the fcc Cu(111) / L12 Ni3Si(111) junction, listed from the bottom up, matched at 4:1 surface cells, strained by up to 1.6%, close-packed rows parallel
functional: r2SCAN
remark: an idealized interface
net Bader charge per area of the lower Cu: 0.1 e/nm²
net Bader charge per area of the upper Ni3Si: -0.1 e/nm²